| formula | symmetry | theory | aggregate shear-wave velocity VS [km s⁻¹] | θD from elastic constants [K] |
|---|---|---|---|---|
| In2GaAl3P6 | P3m1, No. 156 | PBE | 3.401 | 398.2 |